DFT results

Calculations on ScAl4 [Cmmm] with r2SCAN meta-GGA yield a width of the photon-energy range with indefinite permittivity of 0.00 eV, a metric chroma (C*) of 2, a lightness L* of 86, an a* (redness/greenness) of 0.00, a b* value of 2 and a lowest of the three principal plasma energies of 4.12 eV.
With r2SCAN meta-GGA, we obtain for CaMgSn3O8 [P6_3mc] a calculated VBM–CBM gap of 2.68 eV.
With HSE06 hybrid DFT, we obtain for AuGaO2 [R-3m] (temperature: 300) a component of the lattice thermal conductivity tensor along c at 300 K (DFT-HSE06, BTE) of 30.74 W m-1 K-1.
With r2SCAN meta-GGA, we obtain for a (011) slab of BaIr2Si2 [P2_1/c] a γ_surf of 1.17 J m-2.
With r2SCAN meta-GGA, we obtain for PtPo7O16 [C2/c] a ρ of 9.39 g cm⁻³, an energy relative to competing phases of 22 meV/atom and a cohesive energy of 3.77 eV per atom.
Calculations on gamma-Bi2MoO6 with r2SCAN meta-GGA yield a ρ of 8.07 g cm⁻³, an energy relative to competing phases of -19 meV/atom and a cohesive energy of 4.77 eV per atom. When it is measured, the density is 8.26 g/cm³ (γ, observed density).
Calculations on Mg2Cu3Ge [R-3m] with r2SCAN meta-GGA yield a volume per atom of 14.5 Å^3/atom.
With HSE06 hybrid DFT, we obtain for rock-salt CaTe [Fm-3m] a total (electronic + ionic) dielectric constant of 11.4.